* Zr3GeO8 in I-42m, substitutional Au on the Zr site (8-fold site), 1 in 6: DFT (PBEsol) (remark: doubtful: the cell isn't fully relaxed) total spin moment ms of the cell 0.833 μB, maximum site-projected spin moment 0.287 μB
* Nb4SnC2P in P-6m2, substitutional Bi on the Sn site, 1 in 4: MS1 DOS near EF (about ±0.4 eV) 0.422 states/eV per atom